Computed values

Crystal, Space group, System, Method, Remark, Result
Cd4BeTe5, Imm2, "(100) face, slab thickness = 6.7 Å", r2SCAN, -, electron affinity 3.51 eV
TaSi2, P3_112, "Si-site W, 1-in-18 replacement", HSE06, -, substitution energy 2.77 eV
In3RhCa2, P6_3/mmc, "neutral interstitial In, supercell of 36 atoms", PBEsol, -, density of states within about 0.4 eV of the Fermi level 0.441 states/eV per atom
Al6Cu3Ni2Co, Cmmm, "Ni-site Au, 1-in-4 replacement", HSE06, doubtful, net spin moment of the cell 2.128 μB; largest spin moment on one atom 1.456 μB
TiN, -, "Ti-site Rh, 1-in-16 replacement", PBEsol, -, density of states within about 0.4 eV of the Fermi level 0.463 states/eV per atom
K3F2Br, Immm, -, r2SCAN, doubtful, hole mass (harmonic mean over directions) 1.576 m_e
V2MgCl6, C2/m, -, rVV10, not the ground state, lowest optical phonon at the zone centre (negative if imaginary) 78.40 cm⁻¹
VCoO4, C2/m, -, BEEF-vdW, -, calculated smallest direct gap 0.743 eV
Ba3Sr3Ir3AlGa2, Cm, -, r2SCAN, -, formation energy -0.48 eV per atom
GaCrMgS4, Imma, "neutral Mg-site vacancy, 28-atom supercell, referenced to the pure elements", PBEsol, -, formation energy 4.01 eV
WHfSi, Pnma, "Si-site Ni, 1-in-8 replacement", LDA, doubtful: it includes the strain energy of another functional's geometry, substitution energy 1.44 eV
Na2BSO4F3, P-1, "Pb substituting for Na (next to 3 F and 3 O), 1 in 8", DD-RSH-CAM, -, calculated widest gap near the Fermi level 5.327 eV; calculated gap between filled and empty levels 4.420 eV; net spin moment of the cell 1 μB; largest spin moment on one atom 0.259 μB
NiCoZr2, P2_1/m, "(010) face, slab thickness = 4.0 Å", HSE06, -, work function 3.90 eV
Cd5S3Te2, R3m, -, PET-MAD-S 1.6 (machine-learned potential), -, volume 28.9 Å³ per atom
MnSrF6, R-3m, "F-site O, 1-in-24 replacement", LDA+U, doubtful, net spin moment of the cell 11 μB; largest spin moment on one atom 2.802 μB
CaAgRhH6, F-43m, "Ni substituting for Rh, 1 in 4", WC, doubtful: it includes the strain energy of another functional's geometry, substitution energy 1.79 eV